First-principles data

PBE run on InTi3O6 in R3 finished: magnetization M = 0.3 μB/atom
PBE run on MoVTiHfO8 in P2 finished: magnetization M = 0.2 μB/atom